Simulation summary

HSE06 on r2SCAN geometries gives an O atom (bonded to 1 In, 1 Ga and 1 Zn; 3.54 Å from the defect) at interstitial H (charge +1; as a hydroxyl; nearest metals In at 2.5 Å, In at 2.5 Å, In at 2.7 Å, Zn at 3.0 Å and In at 3.3 Å) in amorphous oxide with a metal composition of In:Ga:Zn = 2:1:2 (remark: such values missed their lab check; a learned potential made the glass) a quadrupole coupling C_Q of ¹⁷O of 4.54 MHz. r2SCAN gives an O atom (bonded to 2 Ga and 1 Zn; 3.70 Å from the defect) at interstitial H (charge -1; as a hydroxyl; nearest metals Ga at 2.5 Å, Zn at 2.6 Å, Zn at 2.7 Å, Zn at 2.8 Å and Ga at 2.8 Å) in amorphous oxide of Ga and Zn in the atomic ratio 1:2 (remark: such values missed their lab check; a learned potential made the glass; metals trap two of the electrons, and in HSE06 such forms are almost never as stable as charge +1) a quadrupole coupling C_Q of ¹⁷O of 5.22 MHz and a field-gradient asymmetry η of 0.67.